Computed values

S_{i} diffusion in α-quartz GeO2 (path: the lowest for long-range travel along one line, charge 0) was studied in PBEsol (remark: a rival form or path lies close; not checked against measurements), where its migration volume (positive if pressure raises the barrier) equals -4.8 Å³, its slope of the migration barrier with tensile biaxial strain in the (001) plane equals 65 meV/%, its slope of the migration barrier with tensile strain under uniaxial stress along [100] (minimum over orientations) equals 15 meV/% and its slope of the migration barrier with tensile strain under uniaxial stress along [100] (maximum over orientations) equals 25 meV/%. Ag_{i} diffusion in gallium phosphide GaP (path: the lowest for long-range travel, charge +1) was studied in HSE06 (remark: a rival form or path lies close; not checked against measurements), where its migration volume (positive if pressure raises the barrier) equals 3.1 Å³, its slope of the migration barrier with tensile biaxial strain in the (001) plane equals -19 meV/%, its slope of the migration barrier with tensile strain under uniaxial stress along [110] (minimum over orientations) equals -27 meV/% and its slope of the migration barrier with tensile strain under uniaxial stress along [110] (maximum over orientations) equals 8 meV/%.